First-principles data

SrAl2GeO6 [#15], 300 K | DFT (r2SCAN) | lattice thermal conductivity κL 2.9 W/mK | lattice thermal conductivity κl in the absence of isotopic disorder 2.9 W/mK | polycrystalline lattice thermal conductivity (100 nm grain size) 2.4 W/mK | phonon thermal diffusivity 1.4 mm²/s | CV per unit volume 2.09 MJ/(m³ K) | anharmonic linewidth/frequency (heat-capacity-weighted, %) 3.0
MgCr2SnSe6 [R3], at 300 K | DFT (r2SCAN) | phonon thermal conductivity along the a axis 4.2 W/mK | κL along b 4.2 W/mK | LTC along the c-axis 4.9 W/mK
MgNiSi2O6 [#15], 300 K | r2SCAN+U | lattice thermal conductivity κL 13 W/mK | lattice thermal conductivity κl in the absence of isotopic disorder 13 W/mK | polycrystalline lattice thermal conductivity (100 nm grain size) 7.8 W/mK | phonon thermal diffusivity 4.7 mm²/s | CV per unit volume 2.70 MJ/(m³ K) | anharmonic linewidth/frequency (heat-capacity-weighted, %) 0.98
MoTe2O7 [#14], 600 K | DFT (r2SCAN) | lattice thermal conductivity κL 1.1 W/mK | lattice thermal conductivity κl in the absence of isotopic disorder 1.1 W/mK | polycrystalline lattice thermal conductivity (100 nm grain size) 1.0 W/mK | phonon thermal diffusivity 0.43 mm²/s | CV per unit volume 2.53 MJ/(m³ K) | anharmonic linewidth/frequency (heat-capacity-weighted, %) 6.9
Ba5Ru2O9Br2 [#194], 300 K | DFT (r2SCAN) | lattice thermal conductivity κL 1.2 W/mK | lattice thermal conductivity κl in the absence of isotopic disorder 1.2 W/mK | polycrystalline lattice thermal conductivity (100 nm grain size) 1.1 W/mK | phonon thermal diffusivity 0.73 mm²/s | CV per unit volume 1.67 MJ/(m³ K) | anharmonic linewidth/frequency (heat-capacity-weighted, %) 2.6
Cr3C2 [Pnma], at 600 K | DFT (r2SCAN) (remark: metallic, and in good metals electrons carry most of the heat; the lattice part leaves out scattering by electrons, so may be too high) | lattice thermal conductivity κL 7.5 W/mK | lattice thermal conductivity κl in the absence of isotopic disorder 7.5 W/mK | polycrystalline lattice thermal conductivity (100 nm grain size) 6.2 W/mK | phonon thermal diffusivity 1.7 mm²/s | CV per unit volume 4.30 MJ/(m³ K) | anharmonic linewidth/frequency (heat-capacity-weighted, %) 2.2
CaMg2P2 [#164], 600 K | DFT (r2SCAN) | phonon thermal conductivity along the a axis 4.1 W/mK | κL along b 4.1 W/mK | LTC along the c-axis 3.6 W/mK
BaSrMgSe3 [Pnma], at 600 K | r2SCAN+rVV10 | lattice thermal conductivity κL 0.91 W/mK | lattice thermal conductivity κl in the absence of isotopic disorder 0.92 W/mK | polycrystalline lattice thermal conductivity (100 nm grain size) 0.81 W/mK | phonon thermal diffusivity 0.64 mm²/s | CV per unit volume 1.41 MJ/(m³ K) | anharmonic linewidth/frequency (heat-capacity-weighted, %) 3.4
PtGaO4 [#109], 300 K | DFT (r2SCAN) | lattice thermal conductivity κL 23 W/mK | lattice thermal conductivity κl in the absence of isotopic disorder 23 W/mK | polycrystalline lattice thermal conductivity (100 nm grain size) 13 W/mK | phonon thermal diffusivity 7.9 mm²/s | CV per unit volume 2.87 MJ/(m³ K) | anharmonic linewidth/frequency (heat-capacity-weighted, %) 0.77
MnAsO4·H2O [C2/c], at 300 K | r2SCAN+U | phonon thermal conductivity along the a axis 6.8 W/mK | κL along b 7.3 W/mK | LTC along the c-axis 5.5 W/mK
PbBi2CdO6 [#146], 300 K | DFT (r2SCAN) | lattice thermal conductivity κL 2.7 W/mK | lattice thermal conductivity κl in the absence of isotopic disorder 2.7 W/mK | polycrystalline lattice thermal conductivity (100 nm grain size) 2.1 W/mK | phonon thermal diffusivity 1.2 mm²/s | CV per unit volume 2.33 MJ/(m³ K) | anharmonic linewidth/frequency (heat-capacity-weighted, %) 5.1
SnSi2O6 [#15], 600 K | DFT (r2SCAN) | phonon thermal conductivity along the a axis 5.2 W/mK | κL along b 5.6 W/mK | LTC along the c-axis 7.9 W/mK
IGZO [#160], 300 K | DFT (r2SCAN) | phonon thermal conductivity along the a axis 25 W/mK | κL along b 25 W/mK | LTC along the c-axis 17 W/mK
potassium bismuth double tungstate [#15], 300 K | DFT (r2SCAN) | phonon thermal conductivity along the a axis 1.5 W/mK | κL along b 1.1 W/mK | LTC along the c-axis 1.8 W/mK
YNb3S6 [#193], 600 K | DFT (r2SCAN) | phonon thermal conductivity along the a axis 6.9 W/mK | κL along b 6.9 W/mK | LTC along the c-axis 3.0 W/mK
Sr2Ga2S5 [Pbca], at 600 K | DFT (r2SCAN) | phonon thermal conductivity along the a axis 0.98 W/mK | κL along b 0.75 W/mK | LTC along the c-axis 1.0 W/mK
K2SiP2 [Ibam], at 300 K | r2SCAN+rVV10 | phonon thermal conductivity along the a axis 1.8 W/mK | κL along b 1.5 W/mK | LTC along the c-axis 4.8 W/mK
Sr3MgPtO6 [R-3c], at 300 K | DFT (r2SCAN) | lattice thermal conductivity κL 5.3 W/mK | lattice thermal conductivity κl in the absence of isotopic disorder 5.3 W/mK | polycrystalline lattice thermal conductivity (100 nm grain size) 3.9 W/mK | phonon thermal diffusivity 2.1 mm²/s | CV per unit volume 2.50 MJ/(m³ K) | anharmonic linewidth/frequency (heat-capacity-weighted, %) 1.9
Bi2MgTe4 [#166], 300 K | r2SCAN+rVV10 | lattice thermal conductivity κL 1.4 W/mK | lattice thermal conductivity κl in the absence of isotopic disorder 1.5 W/mK | polycrystalline lattice thermal conductivity (100 nm grain size) 1.1 W/mK | phonon thermal diffusivity 1.2 mm²/s | CV per unit volume 1.24 MJ/(m³ K) | anharmonic linewidth/frequency (heat-capacity-weighted, %) 3.7
1T-hafnium(IV) selenide, 600 K | r2SCAN+rVV10 | lattice thermal conductivity κL 4.0 W/mK | lattice thermal conductivity κl in the absence of isotopic disorder 4.0 W/mK | polycrystalline lattice thermal conductivity (100 nm grain size) 2.6 W/mK | phonon thermal diffusivity 2.4 mm²/s | CV per unit volume 1.62 MJ/(m³ K) | anharmonic linewidth/frequency (heat-capacity-weighted, %) 5.9
monoclinic europous iodide, 300 K | r2SCAN+rVV10 | lattice thermal conductivity κL 0.68 W/mK | lattice thermal conductivity κl in the absence of isotopic disorder 0.68 W/mK | polycrystalline lattice thermal conductivity (100 nm grain size) 0.57 W/mK | phonon thermal diffusivity 0.66 mm²/s | CV per unit volume 1.03 MJ/(m³ K) | anharmonic linewidth/frequency (heat-capacity-weighted, %) 3.6
LiEuPS4 [#142], 300 K | DFT (r2SCAN) | lattice thermal conductivity κL 1.2 W/mK | lattice thermal conductivity κl in the absence of isotopic disorder 1.2 W/mK | polycrystalline lattice thermal conductivity (100 nm grain size) 0.79 W/mK | phonon thermal diffusivity 0.80 mm²/s | CV per unit volume 1.53 MJ/(m³ K) | anharmonic linewidth/frequency (heat-capacity-weighted, %) 3.4
BaSb2B4O12 [#15], 600 K | DFT (r2SCAN) | lattice thermal conductivity κL 1.6 W/mK | lattice thermal conductivity κl in the absence of isotopic disorder 1.6 W/mK | polycrystalline lattice thermal conductivity (100 nm grain size) 1.4 W/mK | phonon thermal diffusivity 0.54 mm²/s | CV per unit volume 2.93 MJ/(m³ K) | anharmonic linewidth/frequency (heat-capacity-weighted, %) 4.1
MnAl2Te4 [#82], 300 K | r2SCAN+rVV10 | phonon thermal conductivity along the a axis 4.3 W/mK | κL along b 4.3 W/mK | LTC along the c-axis 5.4 W/mK
Gd3ScO6 [#148], 600 K | DFT (r2SCAN) | phonon thermal conductivity along the a axis 5.0 W/mK | κL along b 5.0 W/mK | LTC along the c-axis 4.3 W/mK
SrRuVO6 [P3], at 300 K | DFT (r2SCAN) | phonon thermal conductivity along the a axis 5.1 W/mK | κL along b 5.1 W/mK | LTC along the c-axis 3.2 W/mK
Ba3Sn2 [#96], 300 K | DFT (r2SCAN) | lattice thermal conductivity κL 0.71 W/mK | lattice thermal conductivity κl in the absence of isotopic disorder 0.72 W/mK | polycrystalline lattice thermal conductivity (100 nm grain size) 0.58 W/mK | phonon thermal diffusivity 0.70 mm²/s | CV per unit volume 1.02 MJ/(m³ K) | anharmonic linewidth/frequency (heat-capacity-weighted, %) 2.2
Cs5GeAs3 [#62], 300 K | r2SCAN+rVV10 | phonon thermal conductivity along the a axis 0.29 W/mK | κL along b 0.36 W/mK | LTC along the c-axis 0.26 W/mK
VB2O4 [#15], 300 K | r2SCAN+U | lattice thermal conductivity κL 42 W/mK | lattice thermal conductivity κl in the absence of isotopic disorder 42 W/mK | polycrystalline lattice thermal conductivity (100 nm grain size) 22 W/mK | phonon thermal diffusivity 15 mm²/s | CV per unit volume 2.76 MJ/(m³ K) | anharmonic linewidth/frequency (heat-capacity-weighted, %) 0.48
YZrO3 [#5], 300 K | DFT (r2SCAN) | phonon thermal conductivity along the a axis 2.9 W/mK | κL along b 2.6 W/mK | LTC along the c-axis 2.7 W/mK
NaIO2F2 [#63], 300 K | DFT (r2SCAN) | phonon thermal conductivity along the a axis 1.7 W/mK | κL along b 1.1 W/mK | LTC along the c-axis 1.9 W/mK
K2NaAlP2 [#72], 300 K | r2SCAN+rVV10 | lattice thermal conductivity κL 3.0 W/mK | lattice thermal conductivity κl in the absence of isotopic disorder 3.0 W/mK | polycrystalline lattice thermal conductivity (100 nm grain size) 2.2 W/mK | phonon thermal diffusivity 2.0 mm²/s | CV per unit volume 1.54 MJ/(m³ K) | anharmonic linewidth/frequency (heat-capacity-weighted, %) 1.7